| Formula | System | Method | Remark | Result |
|---|---|---|---|---|
| H-elimination step cyclo[CCH2CH2CHCCH2CHCH]* → cyclo[CCH2CHCHCCH2CHCH]* + H* on an Rh(100) slab | - | harmonic transition-state theory on r2SCAN+rVV10//rev-vdW-DF2 | the same calculation in rev-vdW-DF2 missed its lab check on barriers | 200 °C forward rate constant, log10(k/s⁻¹) 10.3; 300 °C forward rate constant, log10(k/s⁻¹) 10.7; 400 °C forward rate constant, log10(k/s⁻¹) 11.0; log10 of the reverse rate constant in s⁻¹ at 300 °C, per site at unit coverages 7.1 |
| the reaction Mo(PhEt)2* → Mo(PhEt)* + PhEt* on Mo(321) precovered with 9.0 NH per nm² | 1.67 nm² cell, PhEt: ethylbenzene | harmonic transition-state theory on rev-vdW-DF2 | this method missed its lab check on clean surfaces' barriers; the saddle has no imaginary mode on a rigid slab; the layer rearranges into a higher form than its reference, and a lower one may exist; the search may have missed a lower arrangement of the layer; getting through the layer probably has a higher barrier; may be too fast, as any rise to the separated fragments isn't counted | 200 °C forward rate constant, log10(k/s⁻¹) 10.9; 300 °C forward rate constant, log10(k/s⁻¹) 10.9; 400 °C forward rate constant, log10(k/s⁻¹) 10.9; log10 of the reactive sticking probability at 300 °C, assuming no blocking by the layer -1.4 |
| reaction IrCp(CO)2* → Ir(CO)2* + (Cp)* on Ir(111) precovered with 5.6 CO per nm² | slab cell with a surface area of 1.61 nm² | harmonic transition-state theory on optB88-vdW//rev-vdW-DF2 | the same calculation in rev-vdW-DF2 missed its lab check on clean surfaces' barriers; an adsorbate's ring lies on the surface, and has nearly left its metal; may be too fast, as any rise to the separated fragments isn't counted | 200 °C forward rate constant, log10(k/s⁻¹) 7.5; 300 °C forward rate constant, log10(k/s⁻¹) 8.5; 400 °C forward rate constant, log10(k/s⁻¹) 9.2 |
| reaction Zr(N(CH3)2)4* → Zr(CH3NCH2)(N(CH3)2)3* + H* on Al-terminated D023-ZrAl3(110) | - | harmonic transition-state theory on r2SCAN+rVV10//rev-vdW-DF2 | the same calculation in rev-vdW-DF2 missed its lab check on barriers; the barrier may be too low, as DFT didn't follow the whole path | 200 °C forward rate constant, log10(k/s⁻¹) 5.3; 300 °C forward rate constant, log10(k/s⁻¹) 6.7; 400 °C forward rate constant, log10(k/s⁻¹) 7.6; log10 of the reverse rate constant in s⁻¹ at 300 °C, per site at unit coverages 2.5; log10 of the fraction of gas-phase collisions with the surface that lead to reaction at 300 °C 0.0 |
| *AlF2I → *AlFI + *F on Ni2Al3(10-11) (Al-terminated) | - | harmonic transition-state theory on rev-vdW-DF2 | this method missed its lab check on barriers | 200 °C forward rate constant, log10(k/s⁻¹) 6.6; 300 °C forward rate constant, log10(k/s⁻¹) 7.8; 400 °C forward rate constant, log10(k/s⁻¹) 8.6; log10 of the reverse rate constant in s⁻¹ at 300 °C, per site at unit coverages 9.9; log10 of the fraction of gas-phase collisions with the surface that lead to reaction at 300 °C 0.0 |
| surface step CCHCHCHC* → CHCHCHC* + C* over Al/Cu-terminated θ-CuAl2(101) | - | harmonic transition-state theory on RPBE//rev-vdW-DF2 | the surface itself rearranges | 200 °C forward rate constant, log10(k/s⁻¹) 3.6; 300 °C forward rate constant, log10(k/s⁻¹) 5.3; 400 °C forward rate constant, log10(k/s⁻¹) 6.5; log10 of the reverse rate constant in s⁻¹ at 300 °C, per site at unit coverages 9.3 |
| CH3C(CH3)C(CH3)CH3* → CH3C(CH2)C(CH3)CH3* + H* on Al/Ru-terminated RuAl(110) | - | harmonic transition-state theory on RPBE//rev-vdW-DF2 | the reactant is unbound in this method, so this means little | 200 °C forward rate constant, log10(k/s⁻¹) 8.8; 300 °C forward rate constant, log10(k/s⁻¹) 9.4; 400 °C forward rate constant, log10(k/s⁻¹) 9.8 |
| the reaction Al(C2H5)2(dmap)* → Al(C2H5)(dmap)* + C2H5* on Al-terminated NiAl(100) | dmap: 1-dimethylamino-2-propoxide | harmonic transition-state theory on rev-vdW-DF2 | this method missed its lab check on barriers; no saddle was found on the path | 200 °C forward rate constant, log10(k/s⁻¹) 13.0; 300 °C forward rate constant, log10(k/s⁻¹) 13.1; 400 °C forward rate constant, log10(k/s⁻¹) 13.1; log10 of the reverse rate constant in s⁻¹ at 300 °C, per site at unit coverages 5.7; log10 of the fraction of gas-phase collisions with the surface that lead to reaction at 300 °C 0.0 |